Calculated properties

Crystal, Case, Functional, Remark, Smallest-magnitude principal value of the ¹⁷⁷Hf hyperfine tensor [MHz], Hafnium-177 hyperfine interaction tensor eigenvalue with the middle absolute value [MHz], Largest-magnitude principal value of the ¹⁷⁷Hf hyperfine tensor [MHz]
monoclinic HfO2, "Ti_Hf–Li_i complex, charge -1, spin 1, about C1 symmetry, nucleus: Hf with 7 O at 2.06 to 2.25 Å, 3.53 Å from the atom with the most spin", hybrid DFT (HSE06), hardly checked against measurements for such a metal; the isotropic part lacks core polarization, 3.63, 3.88, 3.99